Simulation summary

Sc4C2SbSe (space group P-6m2, no. 187) / r2SCAN meta-GGA / reflectance (450 nm): 42 % / reflectance (550 nm): 48 % / reflectance (633 nm): 41 % / reflectance (650 nm): 41 %
Y8GaGe5 (space group I-4) / r2SCAN meta-GGA / wavelength (dip in reflectance): 420 nm / reflectance (dip in reflectance): 36 %
Fe3Al (space group P4/mmm) / r2SCAN meta-GGA / resistivity times mean free path along worst axis: 14.1 ×10⁻¹⁶ Ω m² / spin polarisation of current: 75 %
Ba2Zn2SnGe (space group P-6m2) / HSE06 hybrid DFT / calculated band gap with spin-orbit coupling: 0.00 eV
ScNb5C6 (space group C2/m) / r2SCAN meta-GGA / volume: 11.4 Å³/atom
La3PdAg (space group C2/m, no. 12) / r2SCAN meta-GGA / mean Bader charge (La): 0.99 e / mean Bader charge (Pd): -1.63 e / mean Bader charge (Ag): -1.34 e
SnTa3Se6 (space group P63/mcm) / r2SCAN meta-GGA / interband ε2 (0.5 eV): 3.1 / interband ε2 (0.75 eV): 1.5 / interband ε2 (1 eV): 2.0 / interband ε2 (1.25 eV): 1.8 / interband ε2 (1.5 eV): 4.9 / interband ε2 (2 eV): 8.8
FrCaPS4 (space group P21/m, no. 11) / r²SCAN+rVV10 shifted to the HSE06 gap / onset of direct absorption at 1 per μm: 4.17 eV / calculated onset above band gap: 0.46 eV / onset of direct absorption at 10 per μm: 4.61 eV / direct absorption at 589 nm: 0.00 per μm / efficiency of an ideal solar cell 0.5 μm thick by direct absorption: 0.0 %